First-principles data

Si2N in P42/mnm
functional: r2SCAN+SOC
volume per atom: 22.9 Å^3/atom